Simulation summary

We ran r2SCAN+rVV10 on an anatase TiO₂ supercell of 8 formula units with 4 Ti replaced by In and 2 O vacancies (lowest arrangement found, stress-free, space group C2/m) (remark: not checked against measurements; the anatase cell is partly reconstructed) and found that its ECN of In is 5.9, its maximum deviation of indium from its ideal crystallographic position is 1.00 Å and its maximum deviation of oxygen from its ideal crystallographic position is 1.24 Å. We ran r2SCAN+rVV10 on polar orthorhombic (Pca21) HfO₂ with In on 6.25% of the cation sites and compensating vacancies on 1.56% of the O sites ((111) film at +2% biaxial strain, one quasi-random Hf30In2O63 cell) and found that its effective coordination number (ECN) of In is 5.8, its mean In bond length is 2.180 Å, its effective coordination number (ECN) of Hf is 6.6, its mean Hf bond length is 2.138 Å, its effective coordination number (ECN) of O is 3.4 and its mean O bond length is 2.140 Å. When P42/nmc tetragonal Hf₀.₅Zr₀.₅O₂ containing 12.5% indium and 12.5% tantalum on the metal sites (stress-free, one quasi-random Hf12Zr12In4Ta4O64 cell) is calculated with r2SCAN+rVV10, the effective coordination number (ECN) of In is 5.8, the mean In bond length is 2.168 Å, the effective coordination number (ECN) of Hf is 6.4, the mean Hf bond length is 2.128 Å, the effective coordination number (ECN) of Zr is 6.4 and the mean Zr bond length is 2.137 Å. When In,Nb-codoped polar orthorhombic ZrO₂ (Pca2₁) with 12.5% In and 12.5% Nb on the cation sites (stress-free, one quasi-random Zr24In4Nb4O64 cell) is calculated with r2SCAN+rVV10, the effective coordination number (ECN) of In is 6.5, the mean In bond length is 2.194 Å, the effective coordination number (ECN) of Zr is 6.7, the mean Zr bond length is 2.143 Å, the effective coordination number (ECN) of Nb is 6.3 and the mean Nb bond length is 2.036 Å.